DFT results

- ordered Mg₀.₄Cd₀.₂Zn₀.₄S [I-4m2], +3% biaxial strain in the (001) plane: r²SCAN frequency of the lowest Γ-point optical mode (negative values denote imaginary frequencies) 52.30 cm^-1, ε∞ (isotropic average) 4.721, long-wavelength index of refraction (isotropic average) 2.173, Δn (ne − no) -0.054
- ordered Zr₀.₅Ti₀.₅N [P-3m1]: LDA D(E) averaged from about 0.2 eV below to about 0.2 eV above EF 0.352 states/eV per atom
- ordered In₀.₆Ga₀.₄As₀.₂Sb₀.₈ [R3m], on the lattice of In3Al2AsSb4: GGA-PBEsol frequency of the lowest Γ-point optical mode (negative values denote imaginary frequencies) 27.04 cm^-1
- BaNbO₈P₂ [C2/m]: r²SCAN smallest first-neighbour distance of phosphorus 1.509 Å, longest P–neighbour distance in the first coordination sphere 1.550 Å
- CuLaNiSi₂ [I-4m2], on the lattice of ZrNiCuSi2: BLYP D(E) averaged from about 0.2 eV below to about 0.2 eV above EF 0.553 states/eV per atom
- At₂GdH [P6₃/mmc], on the lattice of LuHAt2: rVV10 maximum local spin moment 6.797 μB
- RbMgBi [P4/nmm], -2.25% biaxial strain in the (110) plane: LDA energy relative to the unstrained structure 5.857 meV/atom, mean biaxial stress (tension positive) -1.321 GPa
- MgYZn2Al [I-4m2]: OFR2 formation energy -0.34 eV per atom
- NaCl-type CdSe, +1% biaxial strain in the (001) plane: HSE12 (remark: doubtful) calculated Eg (direct) 2.178 eV; vs experiment: unstrained CdSe (hexagonal, P63mc): band gap 1.7 eV
- YCr2SiP [I4mm]: r²SCAN (remark: not the ground state) V/N 16.1 Å³/atom
- Ag2SnCl6 [R-3]: PET-MAD-S 1.6 (machine-learned potential) shear modulus (VRH average) 7.05 GPa, Young's modulus E in the Hill approximation 17.85 GPa, C11 33.21 GPa, C12 16.73 GPa, C13 2.44 GPa, C33 17.11 GPa
- VNb [Cmmm]: r²SCAN+D3(BJ)-ATM D(E) averaged from about 0.2 eV below to about 0.2 eV above EF 1.458 states/eV per atom, mean Fermi velocity ⟨vF⟩ 4.273 10⁵ m/s, orientationally averaged unscreened plasma frequency 7.569 eV, (ρλ)_avg over directions 4.421 10⁻¹⁶ Ω m²